Calculated properties

Crystal  Space group  Method  Result
Y$_8$As$_4$PSe$_3$  R-3m  r2SCAN  V$_{zz}$ at the P nucleus -0.47 ×10²¹ V/m²; EFG asymmetry (P) 0.00; V$_{zz}$ at the Se nucleus 1.30 ×10²¹ V/m²; EFG asymmetry (Se) 0.93
ZnAg$_2$P$_2$O$_7$  P4$_2$/mnm  r2SCAN  V$_{zz}$ at the Zn nucleus 3.48 ×10²¹ V/m²; EFG asymmetry (Zn) 0.00; absolute value of the nuclear quadrupole coupling constant of zinc 10.3 MHz; max. NQR freq. (Zn) 3.08 MHz; V$_{zz}$ at the P nucleus 6.12 ×10²¹ V/m²; EFG asymmetry (P) 0.14
GaLa$_2$Si$_3$  Pmm2  r2SCAN  V$_{zz}$ at the Ga nucleus -2.70 ×10²¹ V/m²; EFG asymmetry (Ga) 0.02; absolute value of the nuclear quadrupole coupling constant of gallium 11.2 MHz; max. NQR freq. (Ga) 5.59 MHz
La2AgSn2  C2/m  r2SCAN  V$_{zz}$ at the Ag nucleus 3.68 ×10²¹ V/m²; EFG asymmetry (Ag) 0.65
SnPt$_3$Ca$_2$  R-3m  r2SCAN  V$_{zz}$ at the Ca nucleus -0.15 ×10²¹ V/m²; EFG asymmetry (Ca) 0.00; absolute value of the nuclear quadrupole coupling constant of calcium 0.150 MHz; max. NQR freq. (Ca) 0.032 MHz; V$_{zz}$ at the Sn nucleus -1.86 ×10²¹ V/m²; EFG asymmetry (Sn) 0.00
TcRb$_2$Cl$_6$  Fm-3m  r2SCAN+rVV10  V$_{zz}$ at the Rb nucleus 0.013 ×10²¹ V/m²; EFG asymmetry (Rb) 0.00; absolute value of the nuclear quadrupole coupling constant of rubidium 0.043 MHz; max. NQR freq. (Rb) 0.022 MHz; V$_{zz}$ at the Tc nucleus -0.009 ×10²¹ V/m²; EFG asymmetry (Tc) 0.00
TaK$_2$H$_7$  C2/c  r2SCAN  V$_{zz}$ at the K nucleus 1.42 ×10²¹ V/m²; EFG asymmetry (K) 0.20; absolute value of the nuclear quadrupole coupling constant of potassium 2.07 MHz; max. NQR freq. (K) 1.04 MHz; V$_{zz}$ at the Ta nucleus 33.7 ×10²¹ V/m²; EFG asymmetry (Ta) 0.27
Au$_2$Pd$_3$Y  Cmmm  r2SCAN  V$_{zz}$ at the Y nucleus -1.47 ×10²¹ V/m²; EFG asymmetry (Y) 0.02